Calculated properties

compound & space group & functional & result \\
\hline
NaLiMnBr$_2$Cl$_2$ & Pm, #6 & DFT-r2SCAN & mean interatomic distance between lithium and its 6 nearest neighbouring atoms 2.669 Å; mean interatomic distance between sodium and its 6 nearest neighbouring atoms 2.871 Å \\
Li2PdZnO4 & P2/m & DFT-PBEsol & mean interatomic distance between lithium and its 6 nearest neighbouring atoms 2.150 Å \\